First-principles data

Within rev-vdW-DF2//r2SCAN+rVV10, the reaction OH(surface) + 1/2 Cl2(g) → Cl(surface) + 1/2 O2(g) + 1/2 H2(g) on hydroxylated rutile SnO2(110), with 4.7 terminal OH and 4.7 bridging OH per nm², after replacing 7.0 OH per nm² by Cl (1.29 nm² cell) (remark: not checked against measurements; sensitive to the slab's thickness) is found to have an average reaction energy from zero to this coverage of 1.45 eV.

The reaction Br(g) → Br(surface) on initially bare Cu(111), after adsorbing 6.1 Br per nm² (0.66 nm² cell) was studied in r2SCAN+rVV10 (remark: this method missed its lab check), where its average reaction energy from zero to this coverage equals -3.39 eV.

The reaction 1/2 H2(g) → H(surface) on diamond(100) slab with H surface coverage of 11.9 atoms per square nanometre, built from the bare (2×1) surface with symmetric dimers (simulation cell with a 1.01 nm² cross-section parallel to the surface) was studied in r2SCAN+rVV10 (remark: this method missed its lab check on metals; r2SCAN+rVV10's magnetism here may be an artefact), where its average reaction energy from zero to this coverage equals -2.03 eV and its mean differential reaction energy over the coverage step from 7.9 per nm² to this coverage equals -1.96 eV.

Within r2SCAN+rVV10, the reaction H(g) → H(surface) on initially bare Si(100), with buckled dimers (p(2×2)), after adsorbing 1.7 H per nm² (1.18 nm² cell) (remark: this method missed its lab check on metals) is found to have an average reaction energy from zero to this coverage of -3.38 eV.

The reaction 1/2 S2(g) → S(surface) on NiAl(110) + 17.3 S/nm² (adsorbed on the bare surface) (simulation cell with a 0.92 nm² cross-section parallel to the surface) was studied in r2SCAN+rVV10 (remark: this method missed its lab check; a rebuilt layer, which a real surface needn't reach; r2SCAN+rVV10's magnetism here may be an artefact), where its average reaction energy from zero to this coverage equals -1.98 eV and its mean differential reaction energy over the coverage step from 13.0 per nm² to this coverage equals -1.97 eV.

The reaction HF(g) → HF(surface, split or whole) on restructured a-SiO2 with F after adsorption of 2.8 HF molecules per nm² (simulation cell with a 1.45 nm² cross-section parallel to the surface) was studied in HSE06//r2SCAN+rVV10 (remark: not checked against measurements; a rebuilt layer, which a real surface needn't reach; one patch of a glass that a learned potential made), where its average reaction energy from zero to this coverage equals -0.62 eV and its mean differential reaction energy over the coverage step from 1.4 per nm² to this coverage equals -0.45 eV.

The reaction 1/2 Cl2(g) → Cl(surface) on initially bare Ag(111), after adsorbing 20.8 Cl per nm² (0.86 nm² cell) was studied in rev-vdW-DF2//r2SCAN+rVV10 (remark: r2SCAN+rVV10 missed its lab check; a rebuilt layer, which a real surface needn't reach), where its average reaction energy from zero to this coverage equals -1.13 eV and its mean differential reaction energy over the coverage step from 13.9 per nm² to this coverage equals -0.91 eV.

Within HSE06//r2SCAN+rVV10, the reaction O(surface) + 2 HF(g) → 2 F(surface) + H2O(g) on rearranged configuration of clean monoclinic HfO2(001) after F-for-O substitution (5.7 O nm⁻², 2 F per O) (simulation cell with a 1.05 nm² cross-section parallel to the surface) (remark: not checked against measurements) is found to have an average reaction energy from zero to this coverage of -2.18 eV and a mean differential reaction energy over the coverage step from 2.8 per nm² to this coverage of -1.81 eV.

Within r2SCAN+rVV10, the reaction O(surface) + 2 HCl(g) → 2 Cl(surface) + H2O(g) on initially bare MgO(100), after replacing 0.7 O per nm² by 2 Cl each (1.41 nm² cell) (remark: not checked against measurements) is found to have an average reaction energy from zero to this coverage of -0.89 eV.

The reaction HF(g) → HF(surface, split or whole) on restructured a-Si3N4 with NH2 and NH groups after adsorption of 0.9 HF molecules per nm² (simulation cell with a 1.16 nm² cross-section parallel to the surface) was studied in rev-vdW-DF2//r2SCAN+rVV10 (remark: not checked against measurements; a rebuilt layer, which a real surface needn't reach; its edge-sharing tetrahedra may be unusually reactive; one patch of a glass that a learned potential made), where its average reaction energy from zero to this coverage equals -2.72 eV.

Within r2SCAN+rVV10, the reaction 1/2 O2(g) → O(surface) on O-covered Al(110) at a coverage of 17.8 O atoms/nm², starting from the clean surface (simulation cell with a 0.90 nm² cross-section parallel to the surface) (remark: this method missed its lab check; a rebuilt layer, which a real surface needn't reach) is found to have an average reaction energy from zero to this coverage of -5.03 eV and a mean differential reaction energy over the coverage step from 13.3 per nm² to this coverage of -5.34 eV.

Within r2SCAN+rVV10, the reaction OH(surface) + HCl(g) → Cl(surface) + H2O(g) on hydroxylated wurtzite ZnO(0001) bearing 5.6 μ-OH per nm², after Cl replaced 5.5 OH per nm² (simulation cell with a 1.08 nm² cross-section parallel to the surface) (remark: not checked against measurements; the polar slab has an unscreened field) is found to have an average reaction energy from zero to this coverage of -0.93 eV and a mean differential reaction energy over the coverage step from 3.7 per nm² to this coverage of -0.68 eV.

Within r2SCAN+rVV10, the reaction OH(surface) + 1/2 F2(g) → F(surface) + 1/2 O2(g) + 1/2 H2(g) on hydroxylated α-Al2O3(0001) with 15.3 bridge-bonded OH per nm², in which 15.3 OH per nm² have been substituted by F (simulation cell with a 1.37 nm² cross-section parallel to the surface) (remark: not checked against measurements) is found to have an average reaction energy from zero to this coverage of -0.80 eV.

Within HSE06//r2SCAN+rVV10, the reaction O(surface) + 2 HBr(g) → 2 Br(surface) + H2O(g) on initially bare rutile TiO2(110), after replacing 2.6 O per nm² by 2 Br each (1.15 nm² cell) (remark: not checked against measurements; a rebuilt layer, which a real surface needn't reach; sensitive to the slab's thickness) is found to have an average reaction energy from zero to this coverage of -0.62 eV and a mean differential reaction energy over the coverage step from 1.7 per nm² to this coverage of -0.13 eV.

The reaction 1/2 H2(g) → H(surface) on initially bare Rh(111), after adsorbing 5.4 H per nm² (0.75 nm² cell) was studied in RPBE//r2SCAN+rVV10 (remark: r2SCAN+rVV10 missed its lab check; its electronic state is in doubt; r2SCAN+rVV10's magnetism here may be an artefact), where its average reaction energy from zero to this coverage equals -0.36 eV and its mean differential reaction energy over the coverage step from 4.0 per nm² to this coverage equals -0.36 eV.

Within r2SCAN+rVV10, the reaction O(surface) + F2(g) → 2 F(surface) + 1/2 O2(g) on rearranged form of fluorinated β-Ga2O3(010), with terminal F and bridging F, after replacing 2.9 O per nm² by 2 F each (simulation cell with a 1.37 nm² cross-section parallel to the surface) (remark: not checked against measurements; a rebuilt layer, which a real surface needn't reach) is found to have an average reaction energy from zero to this coverage of -4.28 eV.